{"formula": "Sr2ZnAl3", "sg": "Pmm2", "xc": "r²SCAN", "mean Bader basin volume (Sr) [Å³]": 20.4, "mean Bader basin volume (Zn) [Å³]": 29.7, "mean Bader basin volume (Al) [Å³]": 29.2}
{"formula": "ZnGa5Al6", "sg": "C2/m", "xc": "r²SCAN", "mean Bader basin volume (Zn) [Å³]": 16.0, "mean Bader basin volume (Ga) [Å³]": 18.5, "mean Bader basin volume (Al) [Å³]": 14.5}
{"formula": "YRh2Pt3", "sg": "Cmmm", "xc": "r²SCAN", "mean Bader basin volume (Y) [Å³]": 14.8, "mean Bader basin volume (Pt) [Å³]": 18.8, "mean Bader basin volume (Rh) [Å³]": 16.7}
{"formula": "Ru4Rh3Pt2", "sg": "C2/m", "xc": "r²SCAN", "mean Bader basin volume (Ru) [Å³]": 13.3, "mean Bader basin volume (Rh) [Å³]": 13.7, "mean Bader basin volume (Pt) [Å³]": 15.7}
{"formula": "Zr3Cu2AuAl3", "sg": "P-62m", "xc": "r²SCAN", "mean Bader basin volume (Zr) [Å³]": 15.3, "mean Bader basin volume (Cu) [Å³]": 22.5, "mean Bader basin volume (Au) [Å³]": 31.4, "mean Bader basin volume (Al) [Å³]": 10.8}
{"formula": "LaRhAl11", "sg": "C2/m", "xc": "r²SCAN", "mean Bader basin volume (La) [Å³]": 22.3, "mean Bader basin volume (Rh) [Å³]": 31.3, "mean Bader basin volume (Al) [Å³]": 15.4}
{"formula": "Sr5La6Nb4O24", "sg": "C2/c", "xc": "r²SCAN", "mean Bader basin volume (Sr) [Å³]": 16.1, "mean Bader basin volume (La) [Å³]": 18.1, "mean Bader basin volume (Nb) [Å³]": 8.9, "mean Bader basin volume (O) [Å³]": 14.0}
{"formula": "C32H30CoN2O10", "sg": "P-1", "xc": "r²SCAN+rVV10", "mean Bader basin volume (N) [Å³]": 13.7, "mean Bader basin volume (H) [Å³]": 5.7, "mean Bader basin volume (Co) [Å³]": 9.4, "mean Bader basin volume (C) [Å³]": 9.7, "mean Bader basin volume (O) [Å³]": 16.8}
{"formula": "C19H11Cl2F3N4O", "sg": "Cc", "xc": "r²SCAN+rVV10", "mean Bader basin volume (C) [Å³]": 9.7, "mean Bader basin volume (H) [Å³]": 5.9, "mean Bader basin volume (O) [Å³]": 17.3, "mean Bader basin volume (N) [Å³]": 15.4, "mean Bader basin volume (Cl) [Å³]": 29.9, "mean Bader basin volume (F) [Å³]": 15.5}
{"formula": "Pr5Co19B6", "sg": "P6/mmm", "xc": "r²SCAN", "mean Bader basin volume (Pr) [Å³]": 17.6, "mean Bader basin volume (Co) [Å³]": 12.5, "mean Bader basin volume (B) [Å³]": 8.6}
{"formula": "Rb2UI2Cl4", "sg": "I4/mmm", "xc": "r²SCAN+U", "mean Bader basin volume (Rb) [Å³]": 32.5, "mean Bader basin volume (U) [Å³]": 19.5, "mean Bader basin volume (I) [Å³]": 52.9, "mean Bader basin volume (Cl) [Å³]": 37.0}
{"formula": "FrTaF6", "sg": "R-3", "xc": "r²SCAN", "mean Bader basin volume (Fr) [Å³]": 40.6, "mean Bader basin volume (Ta) [Å³]": 8.6, "mean Bader basin volume (F) [Å³]": 17.1}
{"formula": "MnCu5Sn2", "sg": "P4/mmm", "xc": "r²SCAN", "mean Bader basin volume (Mn) [Å³]": 12.3, "mean Bader basin volume (Cu) [Å³]": 13.2, "mean Bader basin volume (Sn) [Å³]": 18.7}
{"formula": "WTe4Cl", "sg": "P-1", "xc": "r²SCAN+rVV10", "mean Bader basin volume (W) [Å³]": 15.7, "mean Bader basin volume (Te) [Å³]": 32.8, "mean Bader basin volume (Cl) [Å³]": 29.7}
{"formula": "LaMgAg2In2", "sg": "P-3m1", "xc": "r²SCAN", "mean Bader basin volume (La) [Å³]": 25.6, "mean Bader basin volume (Mg) [Å³]": 7.1, "mean Bader basin volume (Ag) [Å³]": 27.1, "mean Bader basin volume (In) [Å³]": 28.2}
{"formula": "La2CuAl3", "sg": "P63/mmc", "xc": "r²SCAN", "mean Bader basin volume (La) [Å³]": 23.3, "mean Bader basin volume (Cu) [Å³]": 20.7, "mean Bader basin volume (Al) [Å³]": 20.2}